TiTa3NbC5 in Cm, neutral Ta vacancy (site 3 of 3), 30-atom cell by MS0 => mean density of states in a window of roughly ±0.4 eV centred on E_F 0.250 states/eV per atom
Ca2CoSn8 in P4/mmm, neutral Sn antisite on the Ca site, 33-atom host supercell by r2SCAN => mean density of states in a window of roughly ±0.4 eV centred on E_F 0.411 states/eV per atom
La3Ga4 in Immm by HSE06 => mean density of states in a window of roughly ±0.4 eV centred on E_F 0.591 states/eV per atom, G_H 36.97 GPa, VRH Young's modulus 90.96 GPa, polycrystalline Poisson's ratio ν (Hill average) 0.230, aggregate compressional wave velocity V_P 4.119 km s⁻¹, polycrystalline transverse sound velocity 2.438 km s⁻¹
In6AsSb5 in P4mm, Cd substituting for In (next to 2 In and 8 Sb), 1 in 12 by r2SCAN => mean density of states in a window of roughly ±0.4 eV centred on E_F 0.354 states/eV per atom
L10 TiAl, Sc-for-Al substitution, substitution level 1/16 by HSEsol => mean density of states in a window of roughly ±0.4 eV centred on E_F 0.642 states/eV per atom
Fe2Pt3 in Fdd2 by PBEsol => mean density of states in a window of roughly ±0.4 eV centred on E_F 0.873 states/eV per atom, DOS spin polarization near E_F -42.85 %, largest local magnetic moment (spin contribution) 3.021 Bohr magnetons
RhNiP in P31m, As-for-P substitution (3-fold site), substitution level 1/9 by HISS => mean density of states in a window of roughly ±0.4 eV centred on E_F 0.247 states/eV per atom
gamma-MoC in P-6m2, Ag substituting for Mo, 1 in 18 by r2SCAN => mean density of states in a window of roughly ±0.4 eV centred on E_F 0.279 states/eV per atom
NbPd9Ag2 in P4/mmm, Pt-for-Pd substitution (site 1 of 4), substitution level 1/18 by HSE06 => mean density of states in a window of roughly ±0.4 eV centred on E_F 0.510 states/eV per atom
Mn6GeSi in Pm-3 by PBEsol => mean density of states in a window of roughly ±0.4 eV centred on E_F 1.431 states/eV per atom, DOS spin polarization near E_F 28.52 %, largest local magnetic moment (spin contribution) 0.618 Bohr magnetons
HfTi3C2N2 in P4/mmm, neutral Ti vacancy (next to 2 C and 4 N), 32-atom cell by PBEsol => mean density of states in a window of roughly ±0.4 eV centred on E_F 0.252 states/eV per atom
YRh2NiSi2 in Imma by r2SCAN-L => mean density of states in a window of roughly ±0.4 eV centred on E_F 0.404 states/eV per atom
HfTiZr6Pd4 in I4mm by r2SCAN => mean density of states in a window of roughly ±0.4 eV centred on E_F 0.699 states/eV per atom, alloy formation enthalpy from the P4mm parent compounds HfZr3Pd2 and TiZr3Pd2 4.100 meV atom⁻¹
Ag5Al in P4/mmm, neutral Ag monovacancy (site 2 of 3), 24-atom host supercell by PBEsol => mean density of states in a window of roughly ±0.4 eV centred on E_F 0.298 states/eV per atom
Au2Cu2Sn in I4mm, neutral Cu monovacancy (9-fold site), 25-atom host supercell by r2SCAN => mean density of states in a window of roughly ±0.4 eV centred on E_F 0.298 states/eV per atom
HfZrTa2Se8, neutral Se monovacancy (next to 1 Ta and 2 Zr) in a sheet, 36-atom host supercell by r2SCAN+SOC => mean density of states in a window of roughly ±0.4 eV centred on E_F 0.295 states/eV per atom
LaScP in I4/mmm, Y-for-Sc substitution, substitution level 1/10 by r2SCAN => mean density of states in a window of roughly ±0.4 eV centred on E_F 1.111 states/eV per atom
LaAg3Al2 in P6/mmm, Si substituting for Al, 1 in 12 by HSE12 => mean density of states in a window of roughly ±0.4 eV centred on E_F 0.422 states/eV per atom
La2PdAu3Ge4 in P-4m2, In-for-Ge substitution (site 2 of 3), substitution level 1/16 by PBEsol => mean density of states in a window of roughly ±0.4 eV centred on E_F 0.439 states/eV per atom
HfMoN2 in P-6m2, neutral B interstitial, 32-atom cell by HSE06 => mean density of states in a window of roughly ±0.4 eV centred on E_F 0.324 states/eV per atom
TaS2 in Cm by r2SCAN+D3(BJ) => mean density of states in a window of roughly ±0.4 eV centred on E_F 0.502 states/eV per atom
Zr4ZnGa in I422, neutral Zr interstitial, 24-atom host supercell by r2SCAN-L => mean density of states in a window of roughly ±0.4 eV centred on E_F 0.865 states/eV per atom
NbMoCoAl9 in P312 by LDA => mean density of states in a window of roughly ±0.4 eV centred on E_F 0.672 states/eV per atom
Hf3Ti2In3 in P63/mcm, Mg-for-In substitution, 8.33% Mg doping by HSE06 => mean density of states in a window of roughly ±0.4 eV centred on E_F 0.776 states/eV per atom